DFT results

[HSE06] HfO2 (space group Pca21), N on O's site next to Sc on Hf's site, charge +3, spin 1/2, on the O site with 3 Hf at a mean 2.10 Å, about C1 symmetry, nucleus: O with 1 N at 1.35 Å, 1 Sc at 2.27 Å and 2 Hf at 2.30 to 2.43 Å, 1.35 Å from the atom with the most spin (remark: the electron may be partly the host's own): smallest-magnitude principal value of the ¹⁷O hyperfine tensor = 6.99 MHz, ¹⁷O principal hyperfine coupling constant (middle by magnitude) = 9.15 MHz, principal component of A(¹⁷O) with the largest absolute value = -72.0 MHz, core-polarisation term of the isotropic ¹⁷O HFCC = 19.8 MHz